First-principles data

Calculations on the decomposition of SiH₂I₂* to SiHI₂* + H* over silicon-terminated TaSi₂(101̄2) with preadsorbed iodine (6.5 atoms/nm²) (1.53 nm² of surface per periodic cell) with r²SCAN+rVV10//rev-vdW-DF2 (remark: the same calculation in rev-vdW-DF2 missed its lab check on clean surfaces' barriers; the surface itself rearranges; the layer rearranges into a higher form than its reference, and a lower one may exist; the barrier may be far too high, as the path may not begin at the reactant's lowest pose; the search may have missed a lower arrangement of the layer; a lower path, on which other bonds change too, may exist) yield a reverse activation barrier from the separately adsorbed products of 1.68 eV.
With rev-vdW-DF2, we obtain for the reaction AlH(CH3)2* → AlH(CH3)* + CH3* on Al/Sc-terminated Al3Sc(111) precovered with 4.3 N(CH3)2 per nm² (1.16 nm² cell) (remark: this method missed its lab check on clean surfaces' barriers; the layer rearranges into a higher form than its reference, and a lower one may exist; the barrier may be far too high, as the path may not begin at the reactant's lowest pose; the surface itself rearranges) a reverse activation barrier from the separately adsorbed products of 1.47 eV.
Calculations on the Mo₃Si(110) surface reaction HCN* → CN* + H* (Si-terminated slab, 17.7 at./nm² of preadsorbed Si) (1.35 nm² of surface per periodic cell) with optB88-vdW//rev-vdW-DF2 (remark: the same calculation in rev-vdW-DF2 missed its lab check on clean surfaces' barriers; the surface itself rearranges; the layer rearranges into a lower form than its reference; the search may have missed a lower arrangement of the layer; the saddle is mainly another motion than the bond's breaking) yield a reverse activation barrier from the separately adsorbed products of 1.15 eV.
With rev-vdW-DF2, we obtain for Si₃H₈(ad) → SiH₃SiH₂SiH₂(ad) + H(ad) on RuSi(110) (CsCl prototype, Ru/Si-terminated) with CO precoverage 6.2 nm⁻² (0.97 nm² of surface per periodic cell) (remark: this method missed its lab check on clean surfaces' barriers) a reverse activation barrier from the separately adsorbed products of 0.97 eV, an ETS relative to the gas-phase reactant of -0.60 eV and a change in transition-state energy from the clean surface, with both energies relative to the gas of 2.52 eV.